Computed values

C₄H₁₂CoN₂O₆S₂ in P2₁/c, monoclinic
functional: r²SCAN+rVV10 shifted to the HSE06 gap
refractive index along the b axis at 589 nm: 1.58
index of refraction at 589 nm along a principal axis tilted 28° from a: 1.60
refractive index n for 589 nm light polarised at 11° to the c axis: 1.61

LaHAt2 in P63/mmc
functional: r²SCAN+rVV10 shifted to the HSE06 gap
n(E ⊥ c) at 589 nm: 2.51
real part of the refractive index for E ∥ c at 589 nm: 2.53

Ca₃Tb₂PuN₆ in C2/m, monoclinic
functional: r²SCAN shifted to the HSE06 gap
refractive index along the b axis at 589 nm: 2.97
n (λ = 589 nm, E nearly ⊥ ab): 2.73
index of refraction at 589 nm along a principal axis tilted 9° from a: 3.00

In₄IBrCl₂ in P2/m, monoclinic
functional: r²SCAN+rVV10 shifted to the HSE06 gap
refractive index along the b axis at 589 nm: 2.88
index of refraction at 589 nm along a principal axis tilted 22° from a: 2.90
refractive index n for 589 nm light polarised at 13° to the c axis: 3.07

Mn₃Fe₂Nb(PO₄)₆ in P1, triclinic
functional: r²SCAN+U shifted to the HSE06 gap
n (λ = 589 nm, E nearly ⊥ ab): 1.81
589 nm refractive index along an indicatrix axis inclined at 6° to b: 1.96
refractive index na at 589 nm: 2.02

Sr₄GaTaO₈ in Cmmm, orthorhombic
functional: r²SCAN shifted to the HSE06 gap
refractive index na at 589 nm: 1.96
refractive index along the b axis at 589 nm: 1.96
real part of the refractive index for E ∥ c at 589 nm: 1.95

Rb₂Li₂SeS in P4mm, tetragonal
functional: r²SCAN+rVV10 shifted to the HSE06 gap
n(E ⊥ c) at 589 nm: 2.02
real part of the refractive index for E ∥ c at 589 nm: 2.03

PaHTe₂ in R3m, rhombohedral
functional: r²SCAN+rVV10 shifted to the HSE06 gap
n(E ⊥ c) at 589 nm: 5.81
real part of the refractive index for E ∥ c at 589 nm: 4.43